## C (Fd-3m), B on C's site next to O on C's site, charge -2, spin 1/2, about C1 symmetry, nucleus: C with 4 C at 1.47 to 1.55 Å, 1.47 Å from the atom with the most spin, the higher in isotropic coupling's size of 2 such
HSE results
smallest-magnitude principal value of the ¹³C hyperfine tensor: -25.1 MHz
¹³C hyperfine principal value A2 (intermediate in magnitude): -28.0 MHz
largest-magnitude principal value of the ¹³C hyperfine tensor: -28.5 MHz
core contribution to A_iso(¹³C): 3.50 MHz